Simulation summary

- Cu (Fm-3m, #225), [11-2]-oriented open step edge on the (111) face, 1 ML high, unreconstructed: DFT (PBEsol) (remark: not checked against measurements; fitted to a few narrow terraces) step-step repulsion coefficient A (in an energy per length of A/w² for terraces of width w) 111 meV Å
- Ir (Fm-3m, #225), [1-10] step on the (110) surface, 1 ML high, unreconstructed: LDA on rescaled PBEsol geometries (remark: not checked against measurements; not converged with the slab's thickness or the k-mesh; the unreconstructed terrace may be unstable against steps; not resolved from the numerical error) step-step repulsion coefficient A (in an energy per length of A/w² for terraces of width w) 341 meV Å